{"compound": "zincblende CdSe", "space_group": "F4̄3m, cubic", "system": "under uniaxial strain of +1.5% in the [110] direction", "method": "HSE", "mass density [g/cm³]": 5.458, "avg. NN distance rNN [Å]": 2.662, "shortest bond length from Cd to its first coordination sphere [Å]": 2.662, "first-shell Cd bond distance (max.) [Å]": 2.667, "mean transverse normal strain [%]": -0.522, "observed": "unstrained CdSe (zincblende, F-43m): density = 5.74 g/cm³ (300 K)"}
{"compound": "CdZnSi₂SbP₃", "space_group": "P1, triclinic", "method": "HSE", "mass density [g/cm³]": 4.217, "avg. NN distance rNN [Å]": 2.348, "unit-cell edge length a [Å]": 5.670, "b lattice parameter [Å]": 5.753, "cell parameter along the c axis [Å]": 6.685, "P–neighbour distance averaged over the 4 closest atoms [Å]": 2.386}
{"compound": "LuSbBr6", "space_group": "C2", "method": "HSE06+D3", "mass density [g/cm³]": 4.539, "avg. NN distance rNN [Å]": 2.762, "unit-cell edge length a [Å]": 7.060, "b lattice parameter [Å]": 12.23, "cell parameter along the c axis [Å]": 6.971, "lattice angle β of the conventional cell [°]": 109.4}
{"compound": "Mo2Nb2CN3", "space_group": "Pmm2", "method": "r²SCAN", "mass density [g/cm³]": 8.525, "avg. NN distance rNN [Å]": 2.201, "unit-cell edge length a [Å]": 2.841, "b lattice parameter [Å]": 2.924, "cell parameter along the c axis [Å]": 10.12, "mean distance d_avg of the 6 nearest atoms from the Mo site [Å]": 2.198}